Simulation summary

crystal; space group; theory; average distance from the Hf site to its 5 nearest neighbors [Å]
monoclinic Hf6C5; C2/m; LDA; 2.275
monoclinic ordered Zr0.5Hf0.5O2; P21/m; PBEsol; 2.079